DFT results

r²SCAN+rVV10 run on Sn(NMe2)4 adsorbed on bare TiN(100), 0.86 intact molecules per nm² (remark: at best metastable, as a reacted form is lower in r2SCAN+rVV10) finished: shortest bond from adsorbate N to surface Ti = 2.53 Å, largest change in Sn-N bond length on adsorption = 0.084 Å, largest change in C-N bond length on adsorption = 0.029 Å